{"compound": "NdMoN3", "space_group": "R3c", "system": "neutral N vacancy", "method": "r²SCAN", "remark": "4f moments left out", "vacancy-induced Δμ_tot [μ_B]": 0.97}
{"compound": "WS (tungsten monosulfide)", "space_group": "P63/m, No. 176", "system": "neutral missing sulfur atom", "method": "r²SCAN+D4", "vacancy-induced Δμ_tot [μ_B]": 0.00}
{"compound": "In2Se", "space_group": "P-3m1", "system": "neutral Se vacancy", "method": "r²SCAN+rVV10", "vacancy-induced Δμ_tot [μ_B]": 0.00}
{"compound": "Mn4Pt12B", "space_group": "Im-3m", "system": "neutral Mn vacancy", "method": "r²SCAN", "vacancy-induced Δμ_tot [μ_B]": -4.77}
{"compound": "ScAlO3 (scandium aluminate)", "space_group": "R3c, No. 161", "system": "neutral missing scandium atom", "method": "r²SCAN", "vacancy-induced Δμ_tot [μ_B]": 3}
{"compound": "KNa11BiNb3O16", "space_group": "P1", "system": "neutral O vacancy", "method": "r²SCAN", "vacancy-induced Δμ_tot [μ_B]": 0.00}
{"compound": "Li5GaGe2O8", "space_group": "P21, No. 4", "system": "neutral missing gallium atom", "method": "r²SCAN", "vacancy-induced Δμ_tot [μ_B]": 1}
{"compound": "YMnBi2", "space_group": "P63/mmc", "system": "neutral Mn vacancy", "method": "r²SCAN", "vacancy-induced Δμ_tot [μ_B]": -4.36}